Calculated properties

[r2SCAN meta-GGA] YBiO2S in P3m1 (remark: without LO-TO splitting): ω_max(Γ) = 442 1/cm